Computed values

GGA-PBEsol predicts that Pb4Sn2Se4TeS [Amm2] has a formation enthalpy of -0.45 eV atom⁻¹. PET-MAD-S 1.6 (machine-learned potential) gives Ti6Ir7Al16 [Fm-3m] a formation enthalpy of -0.85 eV atom⁻¹.